Computed values

the reaction CH3NH2* → CH3NH* + H* on Al/Ir-terminated IrAl(110) by rev-vdW-DF2 → N-H bond length in the transition state (breaking bond) 1.63 angstrom, rigid-slab imaginary frequency at the first-order saddle point, given as a positive number 563 cm-1, Bader charge on the adsorbate in the transition state (net) -0.47 e, E_ZPE(TS) − E_ZPE(IS) -0.26 eV
a-InGaZnO4 (cooling rate 270 K/ps), O atom (bonded to 1 In, 1 Ga and 1 Zn; 3.45 Å from the defect) at interstitial H (charge -1; as a hydroxyl; nearest metals In at 2.7 Å, In at 2.8 Å, Ga at 3.2 Å, In at 3.5 Å and Zn at 3.5 Å) by HSE06 on r²SCAN geometries (remark: such values missed their lab check; a learned potential made the glass; it may ionize in a larger cell; metals trap two of the electrons, and in HSE06 such forms are almost never as stable as charge +1) → ¹⁷O C_Q 6.12 MHz
one excess Ru atom in amorphous carbon hydrogenated to 36 at.% H, averaged over the lowest-energy site in each cell by PBEsol on r²SCAN geometries (remark: not checked against measurements; the glass is a bond-switching model) → (+/0) donor level above the valence band 0.49 eV, (0/-) acceptor level above the valence band 1.95 eV
amorphous Si3N4 with 4.3 NH2 and 4.3 NH per nm², reaction N-H* + Hf(MeCp)2Me(OMe) → N-Hf(MeCp)2(OMe)* + CH4 (Hf(MeCp)2Me(OMe) = methoxo(methyl)bis(methylcyclopentadienyl)hafnium) at a full inhibitor layer of acetylacetone (enol) (bound by Hacac + NH2* → C5H7O2* + NH3; 3.4 per nm²), less one molecule per cell,, 1.16 nm² cell by r²SCAN+rVV10 (remark: an unconfirmed saddle; one patch of a glass that a learned potential made; the slab has a lower form) → reacting H···C separation at the transition state 1.26 angstrom, reacting Hf···N separation at the transition state 3.48 angstrom, reacting N···H separation at the transition state 1.54 angstrom, reacting Hf···C separation at the transition state 2.51 angstrom